Relaxed structures from a DFT study of an O vacancy near the interface of amorphous HfO2 on monolayer MoS2

They can include metastable forms and reference structures, such as a clean host or a free molecule. Learned potentials proposed many of the starting structures, and made any amorphous part.

A reaction's end (H10Hf46Mo16O95S32, charge +2), relaxed in r2SCAN+rVV10:
199
Lattice="12.6898 0 0 0 10.9897 0 0 0 19.6023" pbc="T T T"
S 1.292 1.41 1.526
S 4.441 1.42 1.53
S 7.617 1.416 1.498
S 10.815 1.425 1.533
S 9.232 4.144 1.517
S 12.404 4.145 1.516
S 6.03 4.154 1.515
S 1.299 6.902 1.502
S 4.436 6.923 1.542
S 7.621 6.907 1.492
S 10.812 6.892 1.476
S 2.887 9.67 1.513
S 6.032 9.671 1.538
S 9.221 9.682 1.504
S 12.413 9.665 1.477
S 2.865 4.152 1.552
Mo 9.214 5.993 3.042
Mo 10.824 8.733 3.02
Mo 2.866 0.498 3.092
Mo 6.039 0.506 3.081
Mo 9.206 0.508 3.06
Mo 12.393 0.482 3.07
Mo 1.284 3.235 3.1
Mo 4.459 3.244 3.094
Mo 7.629 3.247 3.059
Mo 10.813 3.254 3.089
Mo 2.87 5.99 3.088
Mo 6.044 5.994 3.064
Mo 12.398 5.99 3.053
Mo 1.296 8.736 3.05
Mo 4.458 8.748 3.089
Mo 7.626 8.738 3.051
S 1.259 1.388 4.63
S 7.625 1.425 4.628
S 10.781 1.401 4.629
S 6.058 4.171 4.625
S 9.21 4.177 4.623
S 12.392 4.185 4.636
S 1.285 6.912 4.625
S 4.469 6.908 4.636
S 7.638 6.914 4.604
S 10.794 6.911 4.581
S 2.862 9.646 4.639
S 9.231 9.63 4.566
S 12.399 9.624 4.588
S 6.059 9.657 4.641
S 4.456 1.411 4.65
S 2.881 4.163 4.66
H 8.926 10.149 6.686
H 11.312 7.41 6.862
O 2.384 1.986 7.129
H 8.959 3.421 7.132
O 12.015 2.569 7.246
O 11.832 10.665 7.271
H 6.329 5.461 7.366
O 12.132 7.503 7.368
O 9.077 10.826 7.357
Hf 10.667 1.205 7.498
O 6.738 6.327 7.531
O 1.593 4.778 7.687
O 3.633 6.646 7.714
O 5.354 3.925 7.795
O 4.282 9.893 7.815
O 8.918 2.858 7.926
O 1.858 9.852 7.962
Hf 0.988 2.836 8.226
Hf 3.092 0.604 8.334
O 5.155 1.168 8.296
Hf 3.639 4.754 8.299
O 11.117 4.915 8.357
Hf 12.619 9.306 8.399
Hf 0.113 5.873 8.543
O 7.572 9.012 8.483
Hf 3.188 8.326 8.565
Hf 6.591 2.641 8.699
Hf 5.979 10.267 8.821
O 1.272 7.545 9.046
Hf 7.28 7.052 9.219
O 7.469 0.733 9.282
O 0.984 1.163 9.302
O 9.194 6.458 9.347
O 10.421 0.773 9.425
O 2.977 3.103 9.43
O 10.699 8.888 9.425
Hf 9.092 10.1 9.406
O 5.334 8.132 9.479
Hf 9.636 4.41 9.575
O 7.518 4.468 9.566
O 0.728 4.165 10.073
O 3.121 0.213 10.339
O 3.767 5.403 10.286
O 12.183 6.518 10.418
O 0.422 9.672 10.357
O 5.933 2.648 10.589
O 11.115 3.229 10.602
O 3.046 8.325 10.659
O 8.451 8.536 10.849
O 5.757 10.586 10.765
Hf 10.223 7.384 10.93
O 8.537 2.694 11.03
O 6.505 6.236 11.082
Hf 4.669 7.109 11.088
Hf 1.101 0.467 11.161
Hf 2.478 3.92 11.188
Hf 0.886 7.897 11.192
Hf 10.291 1.585 11.321
O 8.843 10.956 11.322
O 10.195 5.373 11.377
Hf 7.052 1.079 11.457
Hf 6.981 4.189 11.571
Hf 12.108 4.709 11.717
Hf 4.008 10.258 11.881
O 1.405 5.525 11.98
O 1.737 2.231 12.107
O 11.685 8.217 12.136
O 12.001 0.74 12.168
O 5.141 8.593 12.463
O 2.049 10.226 12.488
H 5.167 4.331 12.558
H 4.223 5.54 12.764
Hf 8.287 9.301 12.762
O 3.827 6.429 12.963
O 9.294 7.4 13.01
O 1.641 7.848 13.027
O 4.584 0.675 13.055
O 6.868 2.452 13.079
O 8.263 4.675 13.085
O 7.132 10.862 13.188
O 9.814 1.702 13.309
O 12.335 3.571 13.381
O 9.983 9.829 13.506
O 2.909 4.014 13.569
O 12.195 6.134 13.682
Hf 1.77 6.028 13.998
Hf 11.208 0.361 14.132
Hf 11.06 7.939 14.081
Hf 1.392 2.575 14.162
O 6.017 5.914 14.243
Hf 8.557 2.996 14.34
Hf 5.106 7.735 14.342
Hf 8.084 6.275 14.431
O 7.179 8.289 14.375
Hf 1.63 9.425 14.388
Hf 5.94 0.851 14.502
O 12.285 9.583 14.523
Hf 4.717 4.367 14.638
O 1.77 0.518 14.677
O 3.583 9.029 14.833
Hf 11.592 4.753 15.218
O 10.02 6.144 15.156
O 12.49 1.745 15.336
O 4.819 2.414 15.255
O 0.991 4.52 15.312
O 3.485 5.828 15.432
O 1.343 7.497 15.37
O 10.209 3.254 15.502
O 7.796 4.512 15.544
O 7.543 1.763 15.584
O 5.718 10.253 15.675
O 10.216 0.521 15.806
O 9.971 8.684 15.864
O 2.315 2.571 16.115
O 5.268 7.77 16.363
O 12.013 6.493 16.46
O 7.881 6.922 16.487
O 5.301 4.486 16.649
Hf 7.102 8.874 16.646
O 1.669 9.637 16.63
Hf 1.306 0.681 16.718
Hf 3.914 9.467 16.85
Hf 11.263 2.055 17.05
Hf 10.2 7.096 17.129
O 8.108 10.513 17.135
Hf 4.246 2.363 17.213
O 11.886 4.046 17.172
O 3.352 0.479 17.346
Hf 1.269 3.942 17.311
Hf 0.843 7.7 17.257
O 12.107 0.091 17.39
Hf 7.243 5.065 17.382
Hf 10.288 10.166 17.35
Hf 3.82 5.972 17.461
Hf 7.78 1.527 17.565
O 1.669 5.892 17.826
O 3.084 7.885 17.803
O 11.629 8.451 17.926
O 5.837 1.5 17.993
O 0.588 2.169 18.015
O 3.276 3.964 18.077
O 9.784 1.235 18.199
O 7.841 3.415 18.168
O 9.198 5.634 18.23
O 8.964 8.5 18.241
O 5.669 9.406 18.151
O 5.684 6.08 18.515
H 5.842 10.266 18.567
H 9.575 4.881 18.702
H 5.834 6.818 19.119
H 8.85 8.385 19.192

A reaction's end (H10Hf46Mo16O95S32, charge +2), relaxed in r2SCAN+rVV10:
199
Lattice="12.6898 0 0 0 10.9897 0 0 0 19.6023" pbc="T T T"
S 7.704 1.369 1.496
S 10.918 1.373 1.53
S 6.114 4.117 1.53
S 9.327 4.099 1.508
S 12.515 4.1 1.538
S 10.917 6.844 1.484
S 1.402 6.857 1.541
S 7.705 6.861 1.502
S 2.983 9.63 1.546
S 9.318 9.628 1.512
S 12.518 9.62 1.496
S 1.39 1.378 1.559
S 4.535 1.38 1.557
S 2.962 4.115 1.608
S 4.519 6.883 1.583
S 6.122 9.619 1.554
Mo 9.307 5.946 3.041
Mo 10.921 8.686 3.03
Mo 12.488 0.437 3.09
Mo 2.963 0.458 3.122
Mo 6.136 0.458 3.096
Mo 9.3 0.461 3.055
Mo 1.373 3.19 3.147
Mo 4.568 3.199 3.128
Mo 7.726 3.204 3.055
Mo 10.905 3.206 3.086
Mo 12.492 5.942 3.078
Mo 2.965 5.959 3.14
Mo 6.139 5.953 3.088
Mo 1.39 8.695 3.082
Mo 4.555 8.709 3.124
Mo 7.722 8.69 3.064
S 7.73 1.383 4.626
S 10.863 1.356 4.625
S 6.179 4.127 4.638
S 9.305 4.13 4.619
S 7.743 6.867 4.619
S 10.876 6.862 4.585
S 9.331 9.588 4.57
S 12.484 9.581 4.611
S 1.349 1.337 4.669
S 4.564 1.361 4.677
S 2.991 4.123 4.708
S 12.46 4.133 4.657
S 1.364 6.877 4.663
S 4.574 6.874 4.679
S 2.957 9.608 4.67
S 6.166 9.615 4.662
H 8.86 10.034 6.704
H 11.161 7.448 6.916
H 8.852 3.39 7.135
O 2.483 2.188 7.267
O 11.95 2.489 7.28
O 12.024 7.5 7.349
O 11.811 10.635 7.28
O 9.026 10.732 7.347
H 6.214 5.419 7.373
Hf 10.583 1.131 7.486
O 1.282 4.688 7.475
O 6.63 6.29 7.5
O 5.337 3.764 7.63
Hf 3.419 4.285 7.583
O 4.236 9.711 7.834
O 8.812 2.821 7.925
O 3.545 6.245 7.916
O 1.845 9.723 7.941
Hf 3.023 0.455 8.283
O 5.07 1.06 8.277
Hf 0.843 2.837 8.317
O 10.989 4.878 8.321
Hf 12.592 9.262 8.405
Hf 12.67 5.846 8.476
O 7.501 8.941 8.511
Hf 3.201 8.08 8.612
Hf 6.541 2.58 8.697
Hf 5.914 10.182 8.826
O 1.219 7.46 9.007
O 7.411 0.694 9.246
Hf 7.153 6.952 9.233
O 1.064 1.101 9.258
O 10.371 0.741 9.406
O 2.989 3.496 9.357
O 9.107 6.452 9.353
O 10.651 8.877 9.421
Hf 9.02 10.059 9.423
O 7.385 4.501 9.535
O 5.248 7.998 9.548
Hf 9.523 4.401 9.573
O 0.633 4.154 10.041
H 4.471 4.785 10.066
O 3.149 0.144 10.268
O 0.438 9.633 10.348
O 12.075 6.494 10.375
O 5.88 2.635 10.584
O 11.058 3.236 10.571
O 2.995 8.13 10.684
O 4.062 5.181 10.846
O 5.769 10.535 10.761
O 8.501 2.72 10.948
Hf 10.143 7.381 10.932
O 8.414 8.565 10.878
Hf 1.093 0.427 11.16
Hf 2.383 3.971 11.215
O 6.526 6.256 11.181
Hf 0.825 7.811 11.172
Hf 10.252 1.589 11.295
O 8.799 10.985 11.316
O 10.103 5.357 11.379
Hf 4.664 7.1 11.372
Hf 7.002 1.075 11.456
Hf 6.952 4.19 11.609
Hf 12.021 4.737 11.695
O 1.379 5.63 11.894
Hf 4.049 10.332 11.898
O 11.99 0.739 12.112
O 1.744 2.221 12.052
O 11.624 8.23 12.095
O 5.194 8.705 12.52
O 2.101 10.293 12.49
H 5.349 4.249 12.723
Hf 8.268 9.338 12.789
O 4.675 0.814 12.936
O 9.271 7.434 13.021
O 1.517 7.938 13.014
O 6.96 2.438 13.053
O 8.231 4.715 13.103
O 3.821 6.592 13.21
O 7.116 10.89 13.208
O 9.831 1.767 13.278
O 12.354 3.589 13.317
O 2.847 4.085 13.478
O 9.981 9.88 13.494
O 12.13 6.157 13.606
Hf 1.836 6.128 13.968
Hf 11.201 0.416 14.117
Hf 1.389 2.634 14.131
Hf 11.056 7.984 14.06
Hf 8.567 3.058 14.339
O 6.028 6.03 14.336
Hf 5.078 7.848 14.396
O 7.2 8.372 14.426
Hf 1.617 9.49 14.383
Hf 5.951 0.953 14.498
Hf 4.655 4.539 14.543
Hf 8.067 6.337 14.451
O 12.273 9.64 14.51
O 1.764 0.587 14.653
O 3.571 9.164 14.853
O 4.811 2.544 15.158
Hf 11.593 4.834 15.186
O 10.007 6.208 15.165
O 12.49 1.807 15.317
O 0.974 4.597 15.261
O 1.381 7.565 15.358
O 10.237 3.313 15.467
O 3.381 5.816 15.529
O 7.543 1.831 15.584
O 7.835 4.566 15.566
O 5.718 10.336 15.66
O 10.211 0.585 15.788
O 9.96 8.756 15.864
O 2.316 2.659 16.074
O 12.013 6.603 16.388
O 5.239 7.855 16.415
O 7.868 6.991 16.513
O 5.293 4.546 16.637
Hf 7.096 8.956 16.646
O 1.647 9.717 16.629
Hf 1.307 0.766 16.7
Hf 3.894 9.562 16.874
Hf 11.266 2.137 17.029
Hf 4.254 2.5 17.133
Hf 10.194 7.162 17.118
O 11.881 4.142 17.152
Hf 0.84 7.777 17.241
O 8.106 10.591 17.158
O 3.348 0.58 17.311
Hf 1.264 4.037 17.266
Hf 10.288 10.236 17.334
O 12.102 0.173 17.385
Hf 7.224 5.124 17.376
Hf 3.803 6.037 17.489
Hf 7.77 1.607 17.566
O 3.055 7.967 17.822
O 5.814 1.592 17.946
O 1.632 5.97 17.852
O 11.63 8.512 17.927
O 0.588 2.263 17.983
O 3.256 4.036 18.08
O 9.786 1.334 18.182
O 7.824 3.486 18.201
O 9.203 5.697 18.231
O 8.97 8.571 18.239
O 5.654 9.543 18.157
O 5.682 6.138 18.538
H 5.822 10.434 18.508
H 9.585 4.926 18.667
H 5.848 6.916 19.083
H 8.871 8.454 19.19

A reaction's end (H10Hf46Mo16O95S32, charge +2), relaxed in r2SCAN+rVV10:
199
Lattice="12.6898 0 0 0 10.9897 0 0 0 19.6023" pbc="T T T"
S 1.283 1.376 1.533
S 4.434 1.385 1.537
S 7.61 1.382 1.506
S 10.806 1.391 1.542
S 6.021 4.122 1.523
S 9.224 4.114 1.525
S 12.396 4.114 1.524
S 1.29 6.87 1.515
S 7.614 6.875 1.506
S 10.805 6.86 1.488
S 2.878 9.635 1.524
S 6.024 9.633 1.547
S 9.211 9.647 1.52
S 12.405 9.63 1.488
S 2.857 4.119 1.56
S 4.423 6.888 1.554
Mo 10.816 8.7 3.033
Mo 12.386 0.449 3.078
Mo 2.858 0.464 3.1
Mo 6.031 0.471 3.089
Mo 9.197 0.475 3.071
Mo 1.275 3.202 3.107
Mo 4.45 3.21 3.101
Mo 7.62 3.214 3.066
Mo 10.805 3.221 3.096
Mo 2.86 5.955 3.1
Mo 6.035 5.961 3.075
Mo 9.206 5.961 3.054
Mo 12.39 5.957 3.065
Mo 1.288 8.703 3.063
Mo 4.449 8.715 3.101
Mo 7.616 8.704 3.065
S 1.252 1.355 4.639
S 7.615 1.392 4.636
S 10.775 1.369 4.636
S 6.05 4.136 4.633
S 9.201 4.143 4.63
S 12.384 4.151 4.645
S 1.277 6.877 4.637
S 4.458 6.873 4.649
S 7.629 6.879 4.617
S 10.787 6.878 4.595
S 9.222 9.597 4.578
S 12.39 9.592 4.599
S 4.449 1.377 4.658
S 2.872 4.126 4.668
S 2.855 9.615 4.65
S 6.049 9.624 4.652
H 8.923 10.124 6.693
H 11.357 7.413 6.87
O 2.407 1.952 7.136
H 8.982 3.367 7.062
O 12.032 2.563 7.277
O 11.881 10.659 7.276
H 6.305 5.476 7.364
O 12.182 7.514 7.367
O 9.104 10.797 7.361
Hf 10.692 1.184 7.488
O 6.664 6.357 7.555
O 1.63 4.752 7.689
O 5.358 3.895 7.79
O 3.654 6.62 7.781
O 4.308 9.841 7.838
O 8.963 2.834 7.879
O 1.891 9.805 7.992
Hf 1.022 2.811 8.232
O 11.134 4.973 8.238
Hf 3.097 0.549 8.333
O 5.158 1.142 8.314
Hf 3.659 4.724 8.338
Hf 12.645 9.3 8.415
Hf 0.155 5.868 8.533
O 7.551 9.007 8.495
Hf 6.602 2.611 8.672
Hf 3.237 8.287 8.658
Hf 5.973 10.243 8.869
O 1.298 7.516 9.08
Hf 7.221 7.056 9.247
O 7.48 0.727 9.281
O 1.024 1.133 9.308
O 9.167 6.488 9.309
O 10.437 0.761 9.415
O 10.696 8.891 9.422
Hf 9.089 10.098 9.407
O 2.96 3.095 9.462
Hf 9.692 4.443 9.452
O 7.585 4.457 9.484
O 5.314 8.115 9.601
O 0.707 4.192 10.064
O 3.157 0.142 10.336
O 3.779 5.345 10.344
O 12.135 6.512 10.388
O 0.441 9.656 10.378
O 5.995 2.692 10.576
O 11.125 3.25 10.55
O 3.039 8.247 10.758
O 5.796 10.605 10.811
Hf 10.187 7.392 10.909
O 8.424 8.548 10.857
O 8.59 2.696 10.992
O 6.484 6.144 11.102
Hf 1.136 0.445 11.175
Hf 2.42 3.944 11.201
Hf 0.853 7.857 11.201
Hf 10.338 1.591 11.296
O 10.136 5.362 11.316
Hf 4.61 7.01 11.272
O 8.86 10.971 11.32
Hf 7.083 1.09 11.463
Hf 7.202 4.18 11.492
Hf 12.066 4.739 11.712
Hf 4.046 10.238 11.911
O 1.376 5.588 11.96
O 1.739 2.226 12.104
O 11.643 8.225 12.113
O 12.021 0.739 12.162
H 4.965 4.351 12.324
H 5.173 3.624 12.451
O 5.228 8.608 12.491
O 2.097 10.257 12.52
Hf 8.255 9.311 12.776
O 4.607 0.709 13.037
O 6.875 2.531 13.034
O 9.271 7.409 13.008
O 1.552 7.898 13.044
O 8.341 4.685 13.11
O 3.831 6.473 13.123
O 7.169 10.928 13.223
O 9.82 1.732 13.281
O 12.331 3.582 13.349
O 2.891 4.032 13.539
O 9.961 9.843 13.506
O 12.138 6.144 13.639
Hf 1.823 6.086 13.978
Hf 11.19 0.378 14.125
Hf 11.046 7.96 14.064
Hf 1.382 2.6 14.153
O 6.034 5.869 14.179
Hf 5.06 7.736 14.335
Hf 8.574 3.017 14.356
Hf 8.086 6.29 14.446
O 7.176 8.3 14.399
Hf 1.618 9.457 14.4
Hf 5.926 0.896 14.514
O 12.27 9.607 14.513
O 1.764 0.55 14.682
Hf 4.636 4.503 14.683
O 3.585 9.073 14.821
O 4.824 2.503 15.224
Hf 11.597 4.791 15.2
O 10.016 6.176 15.17
O 12.481 1.772 15.329
O 0.987 4.56 15.284
O 1.358 7.522 15.377
O 10.223 3.281 15.494
O 3.413 5.841 15.539
O 7.536 1.791 15.58
O 7.812 4.532 15.566
O 5.705 10.302 15.68
O 10.206 0.552 15.799
O 9.967 8.711 15.866
O 2.315 2.614 16.1
O 12.019 6.527 16.445
O 5.255 7.788 16.362
O 7.873 6.943 16.499
Hf 7.092 8.894 16.63
O 1.666 9.669 16.631
Hf 1.303 0.717 16.716
O 5.284 4.548 16.66
Hf 3.91 9.498 16.848
Hf 11.264 2.087 17.045
Hf 10.205 7.125 17.13
O 8.099 10.535 17.135
Hf 4.239 2.406 17.188
O 11.885 4.082 17.162
O 3.352 0.516 17.328
Hf 1.263 3.987 17.293
Hf 0.843 7.728 17.26
Hf 10.282 10.195 17.343
O 12.102 0.124 17.385
Hf 7.25 5.088 17.396
Hf 3.811 6.006 17.54
Hf 7.772 1.548 17.562
O 3.075 7.923 17.823
O 1.652 5.923 17.871
O 11.634 8.478 17.925
O 5.825 1.538 17.971
O 0.589 2.21 18.001
O 3.267 3.986 18.09
O 5.66 9.437 18.144
O 9.78 1.266 18.19
O 7.836 3.433 18.181
O 9.206 5.655 18.232
O 8.972 8.527 18.241
O 5.703 6.108 18.544
H 5.836 10.301 18.55
H 9.59 4.904 18.701
H 5.875 6.829 19.162
H 8.866 8.431 19.195

A reaction's end (H10Hf46Mo16O95S32, charge +2), relaxed in HSE06+D3(BJ):
199
Lattice="12.6898 0 0 0 10.9897 0 0 0 19.6023" pbc="T T T"
S 1.231 1.347 1.549
S 4.393 1.354 1.55
S 7.568 1.353 1.536
S 5.981 4.093 1.544
S 12.343 4.089 1.544
S 1.239 6.843 1.531
S 10.756 6.838 1.523
S 7.572 6.851 1.536
S 2.829 9.606 1.54
S 12.351 9.604 1.518
S 10.757 1.363 1.571
S 2.81 4.088 1.564
S 9.178 4.092 1.552
S 4.383 6.861 1.566
S 5.98 9.602 1.566
S 9.16 9.614 1.558
Mo 10.768 8.674 3.05
Mo 2.812 0.437 3.091
Mo 5.985 0.441 3.088
Mo 9.151 0.448 3.084
Mo 12.341 0.424 3.084
Mo 1.229 3.175 3.097
Mo 4.403 3.181 3.09
Mo 7.574 3.187 3.071
Mo 10.759 3.197 3.1
Mo 2.814 5.926 3.085
Mo 5.989 5.932 3.075
Mo 9.161 5.936 3.067
Mo 12.344 5.931 3.067
Mo 1.24 8.676 3.062
Mo 4.401 8.687 3.095
Mo 7.565 8.675 3.076
S 1.216 1.334 4.617
S 10.737 1.347 4.622
S 4.4 1.351 4.628
S 7.564 1.365 4.62
S 2.825 4.099 4.631
S 5.996 4.106 4.61
S 9.154 4.114 4.616
S 12.345 4.123 4.622
S 1.237 6.849 4.609
S 4.406 6.844 4.619
S 7.576 6.848 4.605
S 10.748 6.85 4.589
S 2.808 9.59 4.622
S 5.992 9.597 4.632
S 9.17 9.571 4.574
S 12.35 9.569 4.587
H 8.969 10.152 6.669
H 11.403 7.418 6.838
O 2.404 1.956 7.139
H 8.989 3.38 7.054
O 12.044 2.582 7.296
O 11.891 10.675 7.288
H 6.312 5.488 7.381
O 12.209 7.524 7.356
O 9.126 10.812 7.35
Hf 10.711 1.204 7.489
O 6.691 6.361 7.55
O 1.628 4.765 7.691
O 5.355 3.915 7.792
O 3.644 6.634 7.757
O 4.301 9.842 7.822
O 8.974 2.855 7.868
O 1.897 9.797 7.986
Hf 1.041 2.825 8.245
O 11.129 5.009 8.249
Hf 3.082 0.54 8.318
O 5.155 1.144 8.292
Hf 3.655 4.747 8.333
Hf 12.655 9.309 8.416
Hf 0.158 5.883 8.536
O 7.556 9.041 8.476
Hf 6.584 2.626 8.664
Hf 3.248 8.285 8.659
Hf 5.965 10.258 8.834
O 1.307 7.523 9.095
Hf 7.22 7.12 9.222
O 7.474 0.734 9.269
O 1.044 1.138 9.302
O 9.146 6.495 9.325
O 10.427 0.784 9.414
O 10.702 8.896 9.409
Hf 9.108 10.109 9.39
O 2.959 3.138 9.465
O 7.581 4.422 9.48
Hf 9.689 4.475 9.453
O 5.308 8.125 9.582
O 0.707 4.203 10.078
O 3.157 0.147 10.321
O 3.779 5.385 10.323
O 12.141 6.529 10.384
O 0.45 9.666 10.376
O 5.989 2.68 10.577
O 11.087 3.274 10.55
O 3.065 8.252 10.767
O 8.444 8.571 10.849
O 5.785 10.597 10.774
Hf 10.195 7.403 10.904
O 6.512 6.211 11.048
O 8.529 2.672 11.087
Hf 1.139 0.464 11.173
Hf 2.454 3.981 11.223
Hf 0.865 7.868 11.206
Hf 10.307 1.617 11.3
O 10.15 5.385 11.323
Hf 4.624 7.001 11.298
O 8.867 10.973 11.303
Hf 7.081 1.056 11.401
Hf 7.101 4.246 11.455
Hf 12.077 4.756 11.699
O 1.387 5.626 11.949
Hf 4.038 10.223 11.882
O 12.014 0.77 12.145
O 1.745 2.245 12.092
O 11.655 8.227 12.105
O 5.241 8.623 12.483
O 2.102 10.276 12.512
H 5.339 4.221 12.591
Hf 8.283 9.327 12.778
H 5.949 2.949 13.012
O 9.283 7.427 13.001
O 1.579 7.921 13.043
O 4.634 0.645 13.054
O 6.791 2.441 13.072
O 8.243 4.666 13.1
O 3.876 6.497 13.163
O 7.191 10.948 13.202
O 9.83 1.746 13.294
O 12.344 3.614 13.337
O 2.871 4.07 13.485
O 9.985 9.86 13.497
O 12.171 6.173 13.661
Hf 1.826 6.115 13.979
Hf 11.22 0.394 14.111
Hf 1.387 2.626 14.133
Hf 11.061 7.982 14.054
O 6.066 5.998 14.279
Hf 8.636 3.047 14.379
Hf 8.102 6.315 14.447
Hf 5.106 7.815 14.357
O 7.228 8.344 14.416
Hf 1.629 9.475 14.399
Hf 5.928 0.831 14.537
Hf 4.646 4.577 14.548
O 12.285 9.629 14.487
O 1.755 0.564 14.667
O 3.577 9.08 14.849
O 4.871 2.539 15.113
Hf 11.628 4.824 15.216
O 10.045 6.207 15.163
O 12.497 1.802 15.313
O 1.002 4.569 15.274
O 1.324 7.549 15.375
O 7.572 1.79 15.532
O 10.245 3.315 15.492
O 3.394 5.84 15.516
O 7.861 4.557 15.559
O 5.718 10.221 15.66
O 10.243 0.57 15.79
O 10.029 8.72 15.864
O 2.346 2.631 16.062
O 5.251 7.79 16.404
O 12.029 6.5 16.507
O 7.897 6.961 16.508
O 5.304 4.554 16.592
O 1.68 9.686 16.638
Hf 1.349 0.735 16.7
Hf 7.096 8.894 16.673
Hf 3.907 9.5 16.869
Hf 11.31 2.085 17.043
Hf 4.283 2.472 17.087
Hf 10.223 7.14 17.14
O 8.119 10.54 17.106
O 11.923 4.066 17.156
O 3.392 0.545 17.262
Hf 1.3 3.996 17.277
Hf 0.86 7.731 17.268
Hf 10.319 10.208 17.325
O 12.134 0.143 17.378
Hf 7.253 5.09 17.379
Hf 7.806 1.558 17.519
Hf 3.833 6.016 17.494
O 3.066 7.928 17.83
O 5.849 1.542 17.856
O 1.682 5.924 17.858
O 11.656 8.491 17.928
O 0.641 2.215 17.984
O 3.302 3.998 18.049
O 9.803 1.271 18.17
O 7.84 3.434 18.154
O 9.208 5.665 18.232
O 9.005 8.559 18.247
O 5.662 9.501 18.155
O 5.705 6.055 18.545
H 5.821 10.391 18.498
H 9.583 4.922 18.71
H 8.921 8.518 19.203
H 5.864 6.667 19.267
